Calculated properties

monoclinic Cs$_{2}$SrZn$_{2}$SeS$_{3}$ (Cm) / HSE06 (remark: doubtful: it includes the strain energy of another functional's geometry) / mixing enthalpy with respect to C2/m Cs$_{2}$SrZn$_{2}$Se$_{4}$ and C2/m Cs$_{2}$SrZn$_{2}$S$_{4}$ -0.872 meV per atom